Crystal & Symmetry & Case & Theory & Remark & Formation energy [eV/atom] \\
\hline
InSn & C222 & - & r²SCAN & doubtful: it includes the strain energy of another functional's geometry & 0.1 \\
WMoCo6 & P-6m2 & - & PET-OMat-S (machine-learned potential) & - & -0.1 \\
SnTa$_{2}$ZrS$_{8}$ & P2, No. 3 & - & LDA & doubtful: it includes the strain energy of another functional's geometry & -1.1 \\
GaInSc$_{2}$SiO$_{8}$ & Cm, No. 8 & - & PBEsol & - & -2.6 \\
HfZrTi2O8 & C222 & - & PBE & - & -3.3 \\
CdHgSeTe & Pmm2 & - & PBE & - & -0.3 \\
IrCoNi2Al4 & Pmmm & - & rVV10 & doubtful: it includes the strain energy of another functional's geometry & -0.7 \\
Hg$_{2}$CdTe$_{3}$ & Imm2, No. 44 & - & RPBE & - & -0.4 \\
ordered CdSe$_{0.5}$Te$_{0.5}$ & R3m, No. 160 & - & LDA & - & -0.4 \\
MgLiP & Pnma & - & MACE-MPA-0 (machine-learned potential) & - & -0.7 \\
ordered W$_{0.25}$Mo$_{0.75}$O$_{3}$ & Pm, No. 6 & - & rVV10 & - & -2.1 \\
Bi$_{2}$Ag & Cmcm, No. 63 & - & PET-OMat-S (machine-learned potential) & - & 0.1 \\
GaFeBi$_{2}$O$_{6}$ & R3, No. 146 & - & r²SCAN & doubtful: it includes the strain energy of another functional's geometry & -1.6 \\
TiWCSi & R3m, No. 160 & - & PBEsol & - & -0.4 \\
ReMoW$_{2}$S$_{8}$ & Imm2, No. 44 & - & optB88-vdW & - & -0.9 \\
CoPrP$_{4}$ & Pbam, No. 55 & - & PBE & - & -0.5 \\
CuGaC & F-43m & - & PBEsol & - & 0.8 \\
Th$_{2}$N$_{2}$Te & I4/mmm, No. 139 & - & LDA & - & -2.0 \\
SnMgO$_{2}$ & Pmc2$_{1}$, No. 26 & - & PBE & doubtful: it includes the strain energy of another functional's geometry & -1.7 \\
Al$_{3}$YN$_{4}$ & Pm-3m, No. 221 & - & r²SCAN & - & -1.1 \\
BiSb & P2/m & - & PBEsol & - & 0.0 \\
ZnSiS$_{3}$ & - & 2D sheet & LDA & - & -0.6 \\
Mo2TiNbN4 & Pmmm & - & rev-vdW-DF2 & doubtful: it includes the strain energy of another functional's geometry & -0.9 \\
PbSc$_{2}$S$_{4}$ & Pnma, No. 62 & - & PET-OMAD-S (machine-learned potential) & - & -1.6 \\